2H-MoS2 (space group P63/mmc), N on S's site next to Nb on Mo's site, 2H polytype, at the measured lattice, charge 0, Cs symmetry / DFT-r2SCAN / mean distance from N to 2 Mo neighbours (for the defect's N): 1.988 Å / net spin moment: 0 μB